CN/Mo5Si3(110) adlayer system with Si termination, supercell area of 1.01 nm²
functional: optB88-vdW//rev-vdW-DF2
remark: not checked against measurements
adlayer energy of formation normalized per adsorbate, 1.0 adsorbates per nm², reference gases CH4, NH3 and H2: 1.79 eV
adlayer energy of formation normalized per adsorbate, 3.0 adsorbates per nm², reference gases CH4, NH3 and H2: 1.88 eV
adlayer energy of formation normalized per adsorbate, 5.0 adsorbates per nm², reference gases CH4, NH3 and H2: 2.21 eV
adlayer energy of formation normalized per adsorbate, 6.0 adsorbates per nm², reference gases CH4, NH3 and H2: 2.32 eV
adlayer energy of formation normalized per adsorbate, 7.0 adsorbates per nm², reference gases CH4, NH3 and H2: 2.41 eV

a-HfO2 with an OH site density of 6.7 sites/nm², reaction O-[C4H12NSi]* + Hf(NEtMe)4 → O-Hf(NEtMe)3* + [C4H12NSi]NEtMe (Hf(NEtMe)4 = tetrakis(ethylmethylamido)hafnium) at a full inhibitor layer of bis(dimethylamino)dimethylsilane (bound by SiMe2(NMe2)2 + H* → SiC4H12N* + C2H7N; 1.7 per nm²), less one molecule per cell,, surface cell area 1.19 nm²
functional: HSE06-D3(BJ)//r2SCAN+rVV10
remark: not checked against measurements; crowded by its periodic images; from a constrained structure, not a true saddle; one patch of a glass that a learned potential made
activation energy from the adsorbed state: 1.45 eV

In-Zn-O in the amorphous phase (In:Zn at. ratio 5:1), O atom (bonded to 3 In and 1 Zn; 3.10 Å from the defect) at an O vacancy (charge +2; the missing O was bonded to 4 In; nearest metals In at 2.1 Å, In at 2.2 Å, In at 2.3 Å, In at 2.3 Å and In at 3.4 Å)
functional: LAK on r2SCAN geometries
remark: such values missed their lab check; a learned potential made the glass; includes a lasting rearrangement of the glass
¹⁷O NMR quadrupolar coupling parameter C_Q: 5.51 MHz

bare Cu(111) versus amorphous TiO2 with 4.1 OH per nm², initial uptake of HfCl4 after the inhibitor 3-hexyne (100 Pa; a full layer wherever it stays), precursor at 10 Pa
functional: transition-state theory on rev-vdW-DF2//r2SCAN+rVV10 (no better than guessing on published processes)
remark: this method missed its lab check on sticking probabilities; first steps on ideal surfaces, not a film's selectivity; one patch of a glass that a learned potential made; the limits are for a further step that takes 1 s or no time; this approach missed its lab check on selectivity; uptake on Cu(111) is rough; uptake on TiO2 is rough
lower limit of the common logarithm of the Cu(111)-to-TiO2 uptake-rate ratio at 150 °C: -8.8
lower limit of the common logarithm of the Cu(111)-to-TiO2 uptake-rate ratio at 250 °C: -13.7
lower limit of the common logarithm of the Cu(111)-to-TiO2 uptake-rate ratio at 350 °C: -11.1
upper end of the range of log10(rate on Cu(111) / rate on TiO2) for uptake at 150 °C: 0.0
upper end of the range of log10(rate on Cu(111) / rate on TiO2) for uptake at 250 °C: -2.5
upper end of the range of log10(rate on Cu(111) / rate on TiO2) for uptake at 350 °C: -0.1